Simulation summary

α-cristobalite SiO₂(101) slab terminated by 4.9 single Si–OH groups per nm² of surface, etch step (*O)3Si(NH2) + HF(g) → (*O)3SiF + NH3(g) (HF replacing NH2), 1.63 nm² surface cell by r2SCAN+rVV10 → change in perpendicular dipole moment per cell from the starting surface to the end of the step (positive towards the vacuum, any evolved gas removed) -0.15 e Å
otherwise chlorine-terminated Si(001)-2×1 surface, reaction Br* + H* → HBr(g) (recombinative desorption) at the two atoms of one dimer (Si-Br and Si-H), 2.36 nm² supercell by r2SCAN+rVV10 (remark: the saddle may be that of another motion) → change in outward dipole moment per cell from the initial surface to the transition state 0.32 e Å, Hirshfeld atomic charge q of the H reaction center at the transition state 0.11 e, Hirshfeld atomic charge q of the Br reaction center at the transition state 0.15 e
(2×1)-reconstructed Ge(100) surface with each dimer atom capped by a single H, etch step (*Ge)2(*GeH)GeF + HF(g) + H2O(g) → (*Ge)(*GeH)GeF2 + *GeH + H2O(g) (HF breaking the Ge-Ge back bond, with H2O as the proton's relay), 1.28 nm² surface cell by r2SCAN+rVV10 → change in outward dipole moment per cell from the initial surface to the transition state 0.09 e Å, Hirshfeld atomic charge q(F) of the reacting atom at the TS -0.20 e, Hirshfeld atomic charge q(O) of the reacting atom at the TS -0.13 e, change in perpendicular dipole moment per cell from the starting surface to the end of the step (positive towards the vacuum, any evolved gas removed) -0.16 e Å
β-Si3N4(0001) with 6.0 NH2 and 6.0 NH per nm², etch step (*N)2(*NH)SnF + HF(g) → (*N)2SnF2···*NH2 (HF adding across the Sn-N back bond (to *NH); Sn in place of the reacting Si atom), 1.50 nm² cell by r2SCAN+rVV10 (remark: the saddle may be that of another motion) → change in outward dipole moment per cell from the initial surface to the transition state -0.21 e Å